{"formula": "Fe6PbSi", "sg": "R-3m", "xc": "PBEsol+DMFT", "largest screened d-shell local moment in the paramagnetic phase [μB]": 2.322, "instantaneous d-shell moment (maximum over sites) [μB]": 2.594}
{"formula": "Ge2 Sb2 Se5", "sg": "P-3m1", "case": "P-3m1 site ordering, fraction of unlike pairs = 29%", "xc": "r²SCAN+rVV10", "cell volume per atom [Å³/atom]": 24.9}
{"formula": "S2 V5", "sg": "I4/mmm", "xc": "r²SCAN+D3(BJ)", "density ρ [g/cm3]": 5.504, "nearest-neighbor distance averaged over all atoms [Å]": 2.423, "lattice constant a [Å]": 3.045, "lattice constant c [Å]": 20.75, "average of the 5 shortest interatomic distances from the S site [Å]": 2.379}
{"formula": "Al1 Rh2 W1", "sg": "P4/mmm", "xc": "r2SCAN meta-GGA", "DOS within ~0.2 eV of EF [states/eV per atom]": 0.272, "average electron speed at the Fermi level [10⁵ m/s]": 6.723}